Simulation summary

compound; functional; remark; E_th (thermochemical, 0 K) [eV]
gas-phase ion-pair formation e⁻ + SiH(NsBu2) → SiH⁻ + NsBu2⁺ (rearranged) + e⁻; PBE0-D3(BJ)//ωB97X-D3(BJ); not checked against measurements; 7.04